Computed values

DD-PBE0 on HSE06 geometries gives carbon at the oxygen position neighboring carbon at the oxygen position in monoclinic zirconium oxide in P2_1/c (charge +1, spin 1/2, on the O site with 3 Zr at a mean 2.09 Å and the O site with 3 Zr at a mean 2.09 Å, about C1 symmetry, nucleus: Zr with 5 O at 2.09 to 2.20 Å and 2 C at 2.24 to 2.33 Å, 2.33 Å from the atom with the most spin) (remark: hardly checked against measurements for such a metal; the orbital term is left out, and may be large; the isotropic part lacks core polarization) a ⁹¹Zr anisotropic hyperfine coupling constant b (A∥ = a + 2b) of -16.4 MHz.